Simulation summary

Formula & Space group & Case & Theory & Remark & Result \\
\hline
α-quartz SiO₂ & - & vacancy–F defect pair (Va_O–F_O), μ_tot(q = +2) = 1 μB, μ_tot(q = +1) = 0 μB, q = +2 in a metastable atomic configuration & r2SCAN meta-GGA & one charge is never the lowest (negative U); the pair isn't bound at some charges; one charge would lose its carrier to a band; from an extrapolated curve; such barriers missed their lab check, and real ones can be far lower & Marcus capture barrier (hole capture at charge +1) 0.93 eV \\
zinc-blende GaAs & F-43m & Au on Ga's site, net spin 2 μB at charge 0 and 1 μB at charge -1 & HSE06 hybrid DFT & the spin is unsure; such barriers missed their lab check, and real ones can be far lower & Marcus capture barrier (electron capture at charge 0) 1.52 eV; Marcus capture barrier (hole capture at charge -1) 0.19 eV \\
zinc-blende GaP & F-43m & vacancy of P, net spin 0 μB at charge +3 and 1 μB at charge +2 & r2SCAN meta-GGA & one charge is never the lowest (negative U); other motions may carry the capture; one charge would lose its carrier to a band; such barriers missed their lab check, and real ones can be far lower & Marcus capture barrier (electron capture at charge +3) 1.57 eV \\
monoclinic Ga₂O₃ & - & H–vacancy defect pair (Hᵢ–Va_Ga), Ga site in a shell of 4 O, mean radius 1.84 Å, charge states 0 and -1 with net moments of 2 μB and 1 μB respectively, the 0 state being metastable & HISS & one charge is never the lowest (negative U); the spin is unsure; the host also self-traps holes; such barriers missed their lab check, and real ones can be far lower & Marcus capture barrier (hole capture at charge -1) 0.00 eV \\
c-Si & - & Te–B defect pair (Te_Si–B_Si), M_tot = 0 μ_B at q = +1, M_tot = 1 μ_B at q = 0 & DD-r2SCAN & depends on the cell's size; such barriers missed their lab check, and real ones can be far lower & Marcus capture barrier (electron capture at charge +1) 0.18 eV \\
argutite (GeO₂) & - & vacant Ge site (Va_Ge), M_tot = 2 μ_B at q = -2, M_tot = 1 μ_B at q = -3 & DD-r2SCAN & the carrier changes its orbital on the way; such barriers missed their lab check, and real ones can be far lower & Marcus capture barrier (electron capture at charge -2) 0.16 eV; Marcus capture barrier (hole capture at charge -3) 0.18 eV \\
wurtzite GaN & P63mc & Fe on Ga's site next to a vacancy of Ga, net spin 5 μB at charge -1 and 6 μB at charge -2 & HISS & may be a broken-symmetry spin state; the spin is unsure; such barriers missed their lab check, and real ones can be far lower & Marcus capture barrier (hole capture at charge -2) 1.13 eV \\
w-AlN & - & Au on the Al site (Au_Al), M_tot = 1 μ_B at q = -1, M_tot = 0 μ_B at q = -2 & DD-r2SCAN & the carrier changes its orbital on the way; such barriers missed their lab check, and real ones can be far lower & Marcus capture barrier (electron capture at charge -1) 2.49 eV; Marcus capture barrier (hole capture at charge -2) 2.23 eV \\